Computed values

Formula, Symmetry, System, Theory, Surface energy [J/m²]
LiSrSb(010) surface, "Pnma, No. 62", 7.1 Å film, DFT (LDA), 0.78